DFT results

crystal	case	method	remark	result
amorphous Si3N4 with 4.3 NH2 and 4.3 NH per nm²	reaction [C2H3O2]* + MoF6 → F* + [C2H3O2]MoF5 at a full inhibitor layer of acetic acid (bound by AcOH + NH2* → C2H3O2* + NH3; 4.3 per nm²), less one molecule per cell,, 1.16 nm² cell, gas at 10 Pa	transition-state theory on rev-vdW-DF2//r2SCAN+rVV10	not checked against measurements; a higher saddle may lie on the way; an unconfirmed saddle; its edge-sharing tetrahedra may be unusually reactive; one patch of a glass that a learned potential made; the slab has a lower form; with estimated vibrations	base-10 logarithm of the unimolecular rate constant from the adsorbed state in s⁻¹ at 400 °C 3.4
bare W(110)	reaction MoO2Cl2 → MoCl* + O* + O* + Cl* (in which further bonds part too), 1.13 nm² cell, gas at 10 Pa	transition-state theory on rev-vdW-DF2//r2SCAN+rVV10	this method missed its lab check on sticking probabilities; a higher saddle may lie on the way; a lower path may exist; other bonds change too; the adsorbed molecule has a nearly broken bond; with estimated vibrations	base-10 logarithm of the unimolecular rate constant from the adsorbed state in s⁻¹ at 250 °C 10.2